Computed values

Task: estimate the HISS result for a regular Si-O bond near the interface of amorphous ZrO2 on amorphous SiO2 (1.4 Å into the amorphous SiO2 from interface 1, total charge 0, reaction: Si-O + H2 → Si-H + H-O) (remark: one path at one site in one model; the products have a lower arrangement; not checked against measurements).
Answer: energy of the final state relative to the neutral site alone and H2 in the gas 3.08 eV